non-crystalline In-Zn oxide of metal composition In:Zn = 2:1, Zn atom (bonded to 4 O; 3.89 Å from the defect) at an O vacancy holding one H (charge -1; as H on metal; the missing O was bonded to 3 In; nearest metals In at 1.9 Å, In at 2.0 Å, In at 2.7 Å, Zn at 3.0 Å and Zn at 3.1 Å)
functional: HSE06 on r2SCAN geometries
remark: such values missed their lab check; a learned potential made the glass; it may ionize in a larger cell; metals trap two of the electrons, and in HSE06 such forms are almost never as stable as charge +1
⁶⁷Zn quadrupolar coupling constant C_Q: -31.1 MHz